According to HSE, Tl3RuBr7 (P1) has a calculated band gap Eg of 1.21 eV. At the HSE level, monoclinic gallium vanadium molybdenum oxide Ga2VMoO6 (C2/c, No. 15) shows a calculated band gap Eg of 2.23 eV.